Computed values

Crystal; Case; Theory; Remark; d(vac–As) for the 4 As atoms closest to the vacancy [angstrom]
zinc blende gallium arsenide; vacancy on the Ga sublattice, defect charge of -3; r²SCAN; "a lower structure may have been missed; this charge state may not be the stable one"; 2.18